Calculated properties

methylated a-SiO₂ (SiOCH model, 2.8 Si-CH₃/nm², 1.4 OH/nm²) after the reaction O-H* + MoOCl₄ → O-MoOCl₃* + HCl, reaction MoOCl3* + H2 → MoHCl3(OH)*, 1.45 nm² cell, gas at 10 Pa
functional: transition-state theory on ωB97M-V//r²SCAN+rVV10
remark: not checked against measurements; one patch of a glass that a learned potential made; the product can fall back, so it assumes a further step that takes 1 s; the reference surface relaxed to a lower form; the slab may have a lower form; with estimated vibrations
log10 of the net rate per site in s⁻¹, ignoring competing reactions (150 °C): -23.9
log10 of the net rate per site in s⁻¹, ignoring competing reactions (250 °C): -18.9
log10 of the net rate per site in s⁻¹, ignoring competing reactions (350 °C): -17.0
log10 of the net rate per site in s⁻¹, ignoring competing reactions (450 °C): -16.2